First-principles data

We ran r2SCAN+rVV10 on rescaled r2SCAN geometries on H(i) diffusion in MoN in Pnma (remark: not checked against measurements) and found that its migration barrier for diffusion in three dimensions (without zero-point energy) is 0.64 eV and its migration barrier for diffusion in three dimensions (with zero-point energy from r2SCAN) is 0.67 eV. We ran r2SCAN+rVV10 on wurtzite-structure AlN with 27.1% of its cation sites occupied by Sc ((0001) thin film, in-plane biaxial strain +1%, one Al35Sc13N48 quasirandom supercell, homogeneous ferroelectric switching along the path through the planar h-BN-like configuration) (remark: this method missed its lab check; real films switch at far lower fields) and found that its intrinsic coercive field from the path's steepest slope (forward) is 21.7 MV/cm and its intrinsic coercive field from the path's steepest slope (backward) is 21.3 MV/cm.